With BLYP, we obtain for the (101) surface plane of tetragonal Nb₃IrPt₂ (space group P4/mmm) (10.9 Å thin film) (remark: doubtful: it includes the strain energy of another functional's geometry) a specific surface energy of 2.0 J/m2.
Calculations on the (100) surface plane of tetragonal Ta₂Si (ditantalum silicide) (space group I4/mcm) (15.3 Å thin film) with HSE06 hybrid DFT yield a density of states within about 0.2 eV of the Fermi energy of 0.528 states/eV per atom.
With HSE06 hybrid DFT, we obtain for As substituting for Se (site 1 of 2) in ScInSe2 (space group R3m) (1 in 26) a substitution energy E_sub of 1.8 eV.
With MGGAC, we obtain for tetragonal TaPt (space group P4/mmm) a density of states within about 0.2 eV of the Fermi energy of 0.521 states/eV per atom and an average band velocity magnitude at EF of 6.727 10⁵ m/s.